Crystal & Case & Method & Remark & Result \\
\hline
CF on unpassivated NiAl(110) & coverage 1.08 per nm², intact & RPBE & at best metastable, as a reacted form is lower in r2SCAN+rVV10 & minimum C-Ni distance between adsorbate C and surface Ni 1.93 Å \\
c-CH$_2$CH$_2$CH$_2$CH$_2$CH/Ni(111) & - & rev-vdW-DF2 & - & nearest surface Ni distance from adsorbate C 2.10 Å; maximum C-C bond length within the adsorbate 1.55 Å; longest C-H bond length in the adsorbate 1.15 Å \\
CH$_2$CNH on Ni-terminated δ-Ni$_2$Si(100), indexed with b < a < c & - & rev-vdW-DF2 & - & nearest surface Ni distance from adsorbate C 1.88 Å; nearest surface Ni distance from adsorbate N 1.94 Å; intra-adsorbate C–H bond length 1.09 Å; intramolecular C–C bond length of the adsorbed species 1.39 Å; intra-adsorbate C–N bond length 1.28 Å; intra-adsorbate N–H bond length 1.03 Å \\